First-principles data

[RPBE//rev-vdW-DF2] CH3C(CH2)N* + O* → CH3C(CH)N* + OH* step on the (110) surface of Mo: activation barrier from the separately adsorbed reactants = 1.32 eV
[r2SCAN+rVV10 with spin–orbit coupling] single In vacancy in a freestanding InSe monolayer (remark: such values missed their lab check): transition level above valence band (+1/-1) = 0.56 eV, transition level below conduction band (+1/-1) = 1.49 eV, transition level relative to the vacuum level (+1/-1) = -5.68 eV
[transition-state theory on rev-vdW-DF2//r2SCAN+rVV10] hydroxylated m-ZrO2(-111) with 4.5 bridging OH/nm², reaction O-H* + Ru(EtCp)(NC4H4) → O-Ru(EtCp)* + pyrrole (Ru(EtCp)(NC4H4) = (ethylcyclopentadienyl)(pyrrolyl)ruthenium), A = 1.33 nm², P = 10 Pa (remark: not checked against measurements): Arrhenius activation energy of desorption of the gaseous product (250 °C) = 0.89 eV, log10 of the rate constant of desorption of the gaseous product in s⁻¹ (250 °C) = 8.0
[PBEsol ΔSCF on r2SCAN geometries] 2H-WSe2 [P63/mmc], N on Se's site next to O on Se's site, 2H polytype, at the measured lattice, charge -1, atom: W with 1 N at 2.02 Å, 1 O at 2.09 Å and 4 Se at 2.54 to 2.55 Å, 2.0 Å from the defect (remark: such values missed their lab check, which had only other elements): core-level W 4f binding-energy shift (relative to the perfect crystal) = -0.09 eV
[PBEsol] θ-copper dialuminide, Zn on the Al site (remark: not checked against measurements): change in formation energy at a hydrostatic volume change of -1.5% = -12 meV, change in formation energy at a hydrostatic volume change of +1.5% = 11 meV, change in formation energy at -2% biaxial strain in the (001) plane = 4 meV, change in formation energy at +2% biaxial strain in the (001) plane = -25 meV, change in formation energy at -1% strain under uniaxial stress along [100] = 2 meV, change in formation energy at +1% strain under uniaxial stress along [100] = -4 meV
[r2SCAN + T-matrix and Boltzmann transport] 3C-silicon carbide, B on the Si site, q = -1, defect density 1×10²⁰ cm⁻³, without phonon-carrier scattering (remark: this method missed its lab check on dopants that give free carriers): mean phonon-defect scattering rate from the mass change alone (2 THz) = 0.024 ns⁻¹, mean phonon-defect scattering rate from the mass change alone (3 THz) = 0.12 ns⁻¹, mean phonon-defect scattering rate from the mass change alone (4 THz) = 0.40 ns⁻¹, mean phonon-defect scattering rate from the mass change alone (6 THz) = 2.1 ns⁻¹, mean phonon-defect scattering rate from the mass change alone (8 THz) = 8.2 ns⁻¹, mean phonon-defect scattering rate from the mass change alone (12 THz) = 63 ns⁻¹
[DD-PBE0 on r2SCAN geometries] interstitial Co in amorphous SiOCN containing 11% H, Fermi level at the middle of the band gap (remark: not checked against measurements; the glass is a bond-switching model; this method may prefer other sites): most stable charge state = 1 e
[DD-r2SCAN] diamond-cubic Ge [Fd-3m], As on Ge's site, in its lowest form at each charge: relaxation volume (charge +1, Fermi level at the valence band top) = 2.6 Å³, relaxation volume (charge +1, Fermi level at the conduction band bottom) = 10.3 Å³, slope of the formation energy with tensile biaxial strain in the (001) plane (charge +1, Fermi level at the valence band top) = -15 meV/%, slope of the formation energy with tensile strain under uniaxial stress along [110] (charge +1, Fermi level at the valence band top) = -8 meV/%
[r2SCAN-D4//ωB97X-D3(BJ)] gas-phase dissociative ionization e⁻ + Mg(OH)(OEt) → Mg(OEt)⁺ + OH + 2 e⁻ (remark: not checked against measurements): thermochemical threshold energy at 0 K = 11.77 eV
[r2SCAN+rVV10] Cu(100) covered by one pseudomorphic Ni monolayer (remark: the added element's arrangement is assumed): work function = 4.86 eV
[r2SCAN on HSE06 geometries] hafnon (hafnium silicate), Hf monovacancy, charge +2, spin 1, about C2 symmetry, nucleus: Si with 4 O at 1.60 to 1.70 Å, 1.7 Å from the atom with the most spin, mean of 2 alike (remark: the state is in doubt): net spin on the atom (in its Voronoi cell) = -0.009 electrons
[r2SCAN-D4//ωB97X-D3(BJ)] ligand redistribution RuF5(g) + Si2H6(g) → RuHF4(g) + SiH3SiH2F(g) (remark: not checked against measurements): activation enthalpy at 298 K (from separated reactants, quartet path) = -59.1 kJ/mol
[PBEsol ΔSCF on r2SCAN+rVV10 geometries] α-cristobalite SiO2(101) with 4.9 single silanols per nm², Mo atom (bonded to O and 4 Cl, and to O of the surface) of intact adsorbed MoOCl4, coverage 0.61 per nm² (remark: its lab check passed, but had no case like this; its calibration, in a metal, may not carry over; less sure, as electrons probably drifted into a level that the hole pulls down; functionals disagree widely; less sure for a transition metal in a compound): core-level Mo 3d5/2 binding energy (from the vacuum level of the adsorbate-free surface, calibrated to one measured line) = 238.52 eV
[transition-state theory on optB88-vdW//r2SCAN+rVV10] a-Si3N4 surface bearing 4.3 NH2 groups and 4.3 NH groups per nm², reaction N-H* + Ru(EtCp)2 → N-Ru(EtCp)* + EtCpH (Ru(EtCp)2 = bis(ethylcyclopentadienyl)ruthenium) at a full inhibitor layer of hexafluoroacetylacetone (enol) (bound by Hhfac + NH2* → C5HO2F6* + NH3; 1.7 per nm²), A = 1.16 nm², P = 10 Pa (remark: not checked against measurements; its edge-sharing tetrahedra may be unusually reactive; one patch of a glass that a learned potential made; the slab has a lower form; with estimated vibrations): log10 of the net rate per site in s⁻¹, ignoring competing reactions (150 °C) = -32.6, log10 of the net rate per site in s⁻¹, ignoring competing reactions (250 °C) = -25.7, log10 of the net rate per site in s⁻¹, ignoring competing reactions (350 °C) = -21.0
[scalar-relativistic Hartree-Fock] single gas-phase pair of neutral Fe and Ba atoms, zero of energy at infinitely separated atoms, lowest electronic state obtained (remark: not checked against measurements): interaction energy (1.3 Å apart) = 45.24 eV, interaction energy (1.4 Å apart) = 31.11 eV, interaction energy (1.5 Å apart) = 22.15 eV, interaction energy (1.6 Å apart) = 16.45 eV, interaction energy (1.8 Å apart) = 9.687 eV, interaction energy (2 Å apart) = 6.088 eV
[PBE0-D3(BJ)//ωB97X-D3(BJ)] gas-phase electron–TiCl2(NH2)2 collision process yielding the TiCl(NH2)2⁺ fragment ion, a neutral Cl atom and 2 free electrons (remark: not checked against measurements): thermochemical threshold energy at 0 K = 11.42 eV
[binary-encounter-Bethe (BEB) theory on Hartree-Fock orbitals with an ωB97M-V threshold] gaseous GeEt3Cl, name: chlorotriethylgermane (remark: not checked against measurements): electron-impact ionization rate coefficient (Maxwellian electrons, kT = 2 eV) = 4.7e-16 m³/s, electron-impact ionization rate coefficient (Maxwellian electrons, kT = 3 eV) = 4.1e-15 m³/s, electron-impact ionization rate coefficient (Maxwellian electrons, kT = 5 eV) = 2.8e-14 m³/s, electron-impact ionization rate coefficient (Maxwellian electrons, kT = 10 eV) = 1.6e-13 m³/s
[r2SCAN+rVV10] clean Y2O3(111), bixbyite (D5_3) structure, top Y atom (originally bonded to 5 O) carrying 2 tfac (the surface has 2 H on its O atoms; tfac = trifluoroacetylacetonate), cell area 1.94 nm² (remark: a state may be metastable): Bader charge of the Y atom = 2.24 e, total Bader charge of the ligands = -1.81 e, outward displacement of the Y atom = 0.08 Å, length of the Y atom's shortest bond to the surface = 2.15 Å, number of the Y atom's remaining bonds to the surface = 5
[ωB97M-V/SMD//B3LYP-D4 with no outer waters] neutral complex [Ce(C6H4O2)(OH)(H2O)4] in water, distorted pentagonal bipyramidal, doublet, ligand bound by 2 phenolic O; ligand, in any protonation state: catecholate: lowest Wiberg bond order from Ce to the ligand's phenolic O = 0.52, highest Wiberg bond order from Ce to the ligand's phenolic O = 0.53, Wiberg bond order from Ce to hydroxide = 0.81, lowest Wiberg bond order from Ce to water = 0.22, highest Wiberg bond order from Ce to water = 0.25
[rev-vdW-DF2//r2SCAN+rVV10] clean Si(001)-2×1 with +1.5% in-plane biaxial strain, reaction Te (adatom) + Si (top layer) → Te (top layer) + Si (adatom) (an adatom's exchange into the top layer), surface supercell of 2.44 nm² (remark: not checked against measurements; a bare dimer is flat rather than buckled in some state; a lower path may exist; a structure isn't fully relaxed; on this stretched face a flat dimer may be lower): activation barrier = 2.03 eV, reverse barrier = 1.31 eV
[harmonic transition-state theory on rev-vdW-DF2] reaction Si2H6* → 2 SiH3* on Mo/Si-terminated tetragonal MoSi2(110) (remark: this method missed its lab check on barriers; an adsorbate has partly split; it probably has a faster way to split): log10 of the forward rate constant in s⁻¹ (200 °C) = 8.4, log10 of the forward rate constant in s⁻¹ (300 °C) = 9.1, log10 of the forward rate constant in s⁻¹ (400 °C) = 9.6
[a mean-field microkinetic model on r2SCAN+rVV10//rev-vdW-DF2 (worse than guessing on published processes)] thermal ALD of Al3Ti on Al-terminated Al3Ti(110) from TiBr4, then Al(CH3)3, doses: 10 Pa for 2 s then 100 Pa for 10 s, with 5 s purges (remark: this model missed its lab check; saturation is unsure, as dense layers rebuild the surface; no growth of Al3Ti, with solid C favoured; that may be false, as this functional puts deposition too far uphill; the co-reactant alone keeps depositing its own metal): net Al growth per cycle (300 °C) = 0.68 atoms/nm², net Ti growth per cycle (300 °C) = 0.00 atoms/nm²
[ωB97X-D3(BJ)] gaseous MnOCl2, name: dichlorooxomanganese: Hirshfeld charge on the Mn atom = 0.51 e, Hirshfeld charge on the O atom = -0.21 e, Hirshfeld charge on each Cl atom = -0.15 e, Hirshfeld spin population on the Mn atom = 3.02, Hirshfeld spin population on the O atom = -0.19, Hirshfeld spin population on each Cl atom = 0.08
[PBEsol] NiAl [Pm-3m], under a constant hydrostatic pressure of 8 GPa, in tension along [100], other stresses relaxed, stress and strain counted from the hydrostatic state (remark: not checked against measurements; in r2SCAN an instability sets in before the peak): ideal tensile strength (first peak of the true stress) = 51.2 GPa, engineering tensile strain at the peak stress = 62.5 %
[r2SCAN+rVV10] RuCpEt(CO)2 adsorbed on Si(100)-(2×1), with one OH and one H on each dimer, and every OH on the same side of the row, coverage 0.85 per nm², intact (remark: not checked against measurements): adsorption energy (negative if bound) = -0.66 eV
[ωB97X-D3(BJ)] gaseous Ru(dmae)2, name: bis(2-dimethylaminoethoxo)ruthenium (remark: a ground state's spin is unsure): zero-point energy = 7.974 eV
[r²SCAN] melt-quenched amorphous InGaZnO4 (quench rate 270 K/ps), O atom (bonded to 2 In and 1 Ga; to 2 In, 1 Ga and 1 Zn without the defect; 2.14 Å from the defect) at an O vacancy holding two H (charge +2; as one H on metal and a hydroxyl; the missing O was bonded to 3 Zn; nearest metals Zn at 1.8 Å, Zn at 2.2 Å, Zn at 2.5 Å, Zn at 3.2 Å and In at 3.7 Å) (remark: such values missed their lab check; a learned potential made the glass): quadrupole coupling C_Q of ¹⁷O = 3.48 MHz, field-gradient asymmetry η = 0.55
[PBEsol on rescaled r2SCAN geometries] rhodium [Fm-3m], substrate-free layer, 0.94 nm thick, parallel to the (110) plane, 7 monolayers (remark: this method missed its lab check on elements' work functions): work function = 4.86 eV
[r2SCAN+rVV10] hydroxylated α-Al2O3(0001) surface (15.3 bridging OH nm⁻²), reaction O-AlMe2* + H2O → O-AlMe(OH)* + CH4 (co-reactant's ligand exchange; following O-H* + AlMe3 → O-AlMe2* + CH4; the grafted Al is bonded to one O and one OH of the surface), surface supercell of 1.37 nm²: H-C distance at the transition state (a bond that the reaction forms) = 1.52 Å, Al-O distance at the transition state (a bond that the reaction forms) = 1.93 Å, O-H distance at the transition state (a bond that the reaction breaks) = 1.15 Å, Al-C distance at the transition state (a bond that the reaction breaks) = 2.28 Å, lower bound on the transition state's imaginary frequency = 891 cm-1
[HSE06 on r2SCAN geometries] amorphous Ga-Zn-O with Ga:Zn = 1:2, Zn atom (bonded to 4 O; 3.40 Å from the defect) at an O vacancy (charge 0; the missing O was bonded to 2 Ga and 1 Zn; nearest metals Ga at 1.6 Å, Ga at 1.6 Å, Zn at 2.9 Å, Zn at 3.4 Å and Zn at 3.4 Å) (remark: such values missed their lab check; a learned potential made the glass; includes a lasting rearrangement of the glass): quadrupole coupling C_Q of ⁶⁷Zn = -42.3 MHz
[harmonic transition-state theory on r2SCAN+rVV10//rev-vdW-DF2] CH3C(C)C(CC)CHCHCC(ads) → CCCHCHCCC(ads) + CH3CC(ads) on Ru(0001) (remark: the same calculation in rev-vdW-DF2 missed its lab check on barriers): log10 of the forward rate constant in s⁻¹ (200 °C) = 1.6, log10 of the forward rate constant in s⁻¹ (300 °C) = 3.7, log10 of the forward rate constant in s⁻¹ (400 °C) = 5.2, log10 of the backward rate constant in s⁻¹ (300 °C, per site at unit coverages) = 1.1
[HSE06 on r2SCAN+rVV10 geometries] wurtzite GaN alloyed with Sb at 25% of the cation sites, σ = 0, Ga36Sb12N48 SQS (one configuration), homogeneous P reversal, wurtzite → h-BN-like → inverted wurtzite (remark: not checked against measurements; an electronic state is unsure): switching barrier = 424.2 meV per formula unit